Computed values

aragonite-type SrCO₃
functional: PET-OMAD, Reuss's bound at 300 K, on a structure that the potential relaxed and DFT didn't
bulk modulus B: 53 GPa
expt.: bulk modulus 58 GPa (strontianite, diamond-anvil direct volume measurement)

zincblende AlAs in #216
functional: DFT (PBEsol)
bulk modulus B: 72 GPa
expt.: bulk modulus 77 GPa (zincblende)